First-principles data

LiH$_{2}$AsO$_{4}$ (lithium dihydrogen arsenate) in Fdd2, orthorhombic, compare: mixture; RPBE against the same mixture; energy in RPBE above the mixture of its competing phases: -7 meV per atom
Ir4 Sn4 Sr3 in I$\bar{4}$3m, cubic; r²SCAN; volume: 24 Å³ per atom